Calculated properties

formula, space group, method, shear modulus [GPa], Young's modulus [GPa]
lanthanum silver aluminum boride La₁₁AgAl₆B₆₀, #123, r2SCAN, 111, 268
Ta-Pd compound TaPd₂, #139, r2SCAN, 63, 174
actinium silver sulfide Ac₂AgS, #63, r2SCAN+rVV10, 25, 66
Y-Pt-In compound Y₅Pt₂In₄, #55, r2SCAN, 40, 103
Ba₃NTe, #74, r2SCAN, 8, 21
yttrium bismuth aluminum oxide YBiAl₂O₆, #146, r2SCAN, 107, 265
Pb₆Ba₃Te₂Se₇, #162, r2SCAN+rVV10, 25, 64
lead hafnium oxide Pb₂HfO₆, #60, r2SCAN+rVV10, 57, 152
titanium gallium boride Ti₉Ga₄B₁₂, #187, r2SCAN, 127, 310
silver gallium telluride AgGaTe₂, #115, r2SCAN+rVV10, 16, 44
Fe-Mn-Ga compound Fe₂MnGa, #11, r2SCAN, 70, 179
Ti-Al compound Ti₃Al₇, #12, r2SCAN, 87, 209
Al₂BiPbO₅F, #84, r2SCAN, 36, 90
lanthanum gold oxide LaAu₃O₆, #164, r2SCAN, 21, 58
La-Ta-Ru compound LaTa₂Ru₃, #123, r2SCAN, 63, 168
CaTi36Si17N18, P-6m2, r2SCAN, 119, 294
potassium vanadium oxide KV₂O₅, #11, PBEsol, 18, 41
BaHf2N3, P-3m1, PBEsol, 124, 302
bismuth magnesium oxide Bi₂MgO₆, #150, r2SCAN, 55, 144
iron chromium oxide Fe₂Cr₃O₁₂, #14, r2SCAN+U+rVV10, 30, 69
Hf3Ta2Si3N, P63/mcm, r2SCAN, 135, 332
Pt3CuAg2, P-3m1, r2SCAN, 62, 169
LaAs2P3, P21/m, r2SCAN, 29, 72
copper aluminum chromium telluride CuAlCr₄Te₈, #216, r2SCAN, 29, 75